{"compound": "alpha-Al2O3", "space_group": "R-3c", "system": "Ni at an interstitial site, charge +3, spin 1/2, about Ci symmetry, nucleus: O with 1 Ni at 1.85 Å and 4 Al at 1.91 to 2.17 Å, 1.85 Å from the atom with the most spin, mean of 2 alike", "method": "PBEsol on HSE06 geometries", "¹⁷O A_iso [MHz]": -10.3, "¹⁷O anisotropic hfi parameter (A∥ − a)/2 [MHz]": -3.33, "¹⁷O quadrupolar coupling constant CQ [MHz]": -4.73, "N↑ − N↓ in the atom's Voronoi cell [electrons]": 0.011}
{"compound": "m-HfO2", "system": "complex formed by a Ba atom occupying a Hf lattice site and F at an interstitial site, charge 0, spin 1/2, about C1 symmetry, nucleus: O with 3 Hf at 2.06 to 2.18 Å and 1 Ba at 2.52 Å, 4.79 Å from the atom with the most spin", "method": "PBEsol on HSE06 geometries", "remark": "a lower, rearranged state exists", "¹⁷O A_iso [MHz]": -4.41, "¹⁷O anisotropic hfi parameter (A∥ − a)/2 [MHz]": -4.17, "¹⁷O quadrupolar coupling constant CQ [MHz]": 0.46, "N↑ − N↓ in the atom's Voronoi cell [electrons]": 0.027}